DFT results

According to r2SCAN+rVV10 + harmonic transition-state theory on rescaled rev-vdW-DF2 geometries and vibrations, oxygen ingress at the Al/Rh-terminated (110) face of RhAl (1.3 O atoms/nm², from its most stable site up to 2.15 Å deep to that 2.15 to 4.3 Å deep) (remark: not checked against measurements) has a decimal logarithm of the rate constant k in reciprocal seconds at 200 °C of 8.4, a decimal logarithm of the rate constant k in reciprocal seconds at 300 °C of 9.1 and a decimal logarithm of the rate constant k in reciprocal seconds at 400 °C of 9.6.
At the transition-state theory on r2SCAN+rVV10 level, the reaction W-O + HF → W-F + H-O of one molecule with one W-O bond in WO₃ in non-crystalline form (at one 1.94 Å bond picked as typical, with the attacked W bonded to 6 O, and the leaving O to 2 W at an angle of 121° to the bond) (remark: not checked against measurements; a learned potential made the glass; its cells are open ones, with large voids; may be several orders of magnitude too high; the search is unsure in glasses with a metal; the attacked bond doesn't fully break; no tunnelling or back reaction) shows a log10 of the reaction rate constant k in s⁻¹ at 25 °C, starting from the molecular precursor state beside the bond of -3.5 and a common logarithm of the rate per bond in s⁻¹ at sorption equilibrium with 1 bar of gas at 25 °C of -4.8.
According to RPBE + harmonic transition-state theory on rescaled rev-vdW-DF2 geometries and vibrations, silicon in-diffusion at the N-terminated ε-TaN(10-11) surface (1.2 Si atoms/nm², from its most stable site on the surface to that 2.15 to 4.3 Å deep) (remark: not checked against measurements; the saddle leads to a state with a displaced host atom) has a decimal logarithm of the rate constant k in reciprocal seconds at 200 °C of -74.3, a decimal logarithm of the rate constant k in reciprocal seconds at 300 °C of -59.3 and a decimal logarithm of the rate constant k in reciprocal seconds at 400 °C of -48.6.
According to BEEF-vdW + harmonic transition-state theory on rescaled rev-vdW-DF2 geometries and vibrations, inward diffusion of O at the Si-terminated TaSi2(10-12) surface (the most weakly bound atom of an adsorbed layer of 9.8 O atoms/nm² (10 per cell), with the others left on the surface, from its most stable site up to 2.15 Å deep to that 2.15 to 4.3 Å deep) (remark: not checked against measurements; the saddle leads to a state with a displaced host atom) has a decimal logarithm of the rate constant k in reciprocal seconds at 200 °C of -29.3, a decimal logarithm of the rate constant k in reciprocal seconds at 300 °C of -22.0 and a decimal logarithm of the rate constant k in reciprocal seconds at 400 °C of -16.8.
At the BEEF-vdW + harmonic transition-state theory on rescaled rev-vdW-DF2 geometries and vibrations level, inward diffusion of Si at the Al-terminated Al3Ti(110) surface (1.4 Si atoms/nm², from its most stable site on the surface to that up to 2.15 Å deep) (remark: not checked against measurements; metastable, as a structure with a displaced host atom lies lower; a lower minimum on the outer side makes the barrier from there higher; the saddle leads to a state with a displaced host atom) shows a decimal logarithm of the rate constant k in reciprocal seconds at 200 °C of -5.1, a decimal logarithm of the rate constant k in reciprocal seconds at 300 °C of -2.0 and a decimal logarithm of the rate constant k in reciprocal seconds at 400 °C of 0.1.
At the r2SCAN+rVV10 + harmonic transition-state theory on rescaled rev-vdW-DF2 geometries and vibrations level, outward diffusion of H at the Si-terminated ZrSi2(021) surface (axes c < a < b, the most weakly bound atom of an adsorbed layer of 9.8 H atoms/nm² (6 per cell), with the others left on the surface, from its most stable site 2.58 to 5.16 Å deep to that up to 2.58 Å deep, no tunneling) (remark: not checked against measurements) shows a decimal logarithm of the rate constant k in reciprocal seconds at 200 °C of 10.2, a decimal logarithm of the rate constant k in reciprocal seconds at 300 °C of 10.8 and a decimal logarithm of the rate constant k in reciprocal seconds at 400 °C of 11.1.
According to transition-state theory on r2SCAN+rVV10, the reaction Hf-O + NH3 → Hf-NH2 + H-O of one molecule with one Hf-O bond in Hf₂Si₂O₅N₂ in non-crystalline form (at one 1.89 Å bond picked as typical, with the attacked Hf bonded to 3 O and 2 N, and the leaving O to 1 Si and 1 Hf at an angle of 157° to the bond) (remark: not checked against measurements; a learned potential made the glass; the search is unsure in glasses with a metal; the attacked bond doesn't fully break; no tunnelling or back reaction) has a log10 of the reaction rate constant k in s⁻¹ at 400 °C, starting from the molecular precursor state beside the bond of -5.4, a common logarithm of the rate per bond in s⁻¹ at sorption equilibrium with 1 bar of gas at 400 °C of -9.0, a log10 of the reaction rate constant k in s⁻¹ at 900 °C, starting from the molecular precursor state beside the bond of 2.4 and a common logarithm of the rate per bond in s⁻¹ at sorption equilibrium with 1 bar of gas at 900 °C of -2.8.
At the transition-state theory on r2SCAN+rVV10 level, the reaction Y-O + NH3 → Y-NH2 + H-O of one molecule with one Y-O bond in Y₂O₃ in non-crystalline form (at one 2.19 Å bond picked for a low transition state, with the attacked Y bonded to 6 O, and the leaving O to 3 Y at angles of 113° and 124° to the bond) (remark: not checked against measurements; a learned potential made the glass; other bonds change too; may be several orders of magnitude too high; the search is unsure in glasses with a metal; the attacked bond doesn't fully break; no tunnelling or back reaction) shows a log10 of the reaction rate constant k in s⁻¹ at 25 °C, starting from the molecular precursor state beside the bond of 11.0.
According to transition-state theory on r2SCAN+rVV10, the reaction Si-O + NH3 → Si-NH2 + H-O of one molecule with one Si-O bond in amorphous La2Si2O7 (at one 1.64 Å bond picked for a low product, with the attacked Si bonded to 4 O, and the leaving O to 1 Si and 2 La at angles of 86° and 165° to the bond) (remark: not checked against measurements; a learned potential made the glass; other bonds change too; may be several orders of magnitude too high; the search is unsure in glasses with a metal; includes the molecule's move from another atom, where it may react more easily; rough, as the saddle's unstable mode wasn't resolved; no tunnelling or back reaction) has a log10 of the reaction rate constant k in s⁻¹ at 25 °C, starting from the molecular precursor state beside the bond of -35.2.
According to rev-vdW-DF2 + harmonic transition-state theory, C migration toward the surface in the Si/Ti-terminated C54-TiSi₂(131) slab (axes a < b < c, 1.4 C atoms/nm², from its most stable site 2.15 to 4.3 Å deep to that up to 2.15 Å deep) (remark: not checked against measurements) has a decimal logarithm of the rate constant k in reciprocal seconds at 200 °C of 6.5, a decimal logarithm of the rate constant k in reciprocal seconds at 300 °C of 7.6 and a decimal logarithm of the rate constant k in reciprocal seconds at 400 °C of 8.5.